- W at the fcc Rh Σ9 (114)[11̄0] symmetric tilt GB, one solute atom per 1.23 nm²: RPBE (remark: the same calculation in r2SCAN missed its lab check) solute segregation energy to the lowest-energy site from a substitutional site in bulk Rh (negative if bound) -0.14 eV